hybrid DFT (HSE06) gives an O-for-Sb substitution in ordered AlSb0.125As0.875 (space group No. 216) (an ordered alloy) a shortest O–Al bond length, q = +1 of 1.93 Å, an off-center distance of the O dopant, charge state +1 of 0.56 Å, a shortest O–Al bond length, q = 0 of 1.91 Å, an off-center distance of the O dopant, charge state 0 of 0.68 Å, a shortest O–Al bond length, q = -1 of 1.84 Å and an off-center distance of the O dopant, charge state -1 of 0.85 Å.